Q: What does r2SCAN give for an O vacancy holding two H (charge +2) in amorphous InGaZnO4 (remark: not checked against measurements; a learned potential made the glass; without the cell's charged background, about 0.2 eV higher per unit of positive charge; with the core hole its sign may differ; some sites aren't minima in HSE06; some sites include a lasting rearrangement of the glass)?
A: The ΔBE(O 1s) (initial state, with defect minus without for the same atoms, mean over non-OH O at r ≤ 4 Å from the defect, 15-site average) is 0.14 eV, the initial-state O 1s BE shift (avg. over non-OH O within 4 Å of the defect vs. same atoms without it, min. of 15 sites) is 0.04 eV and the defect-induced change in the average initial-state 1s binding energy of the same non-hydroxyl oxygen atoms within 4 Å of the defect (maximum across 15 sites) is 0.28 eV.

Task: estimate the optB88-vdW//r2SCAN+rVV10 result for the reaction RuEt(CO)2* + H2 → RuH(CO)2* + C2H6 (with further changes of bonds) on Si(100)-(2×1), with one H on each dimer atom, carrying the product of Si-H* + RuCpEt(CO)2 → Si-RuEt(CO)2* + CpH (supercell area of 1.18 nm²) (remark: not checked against measurements; a lower path may exist).
Answer: E_TS relative to the separated reactants 0.12 eV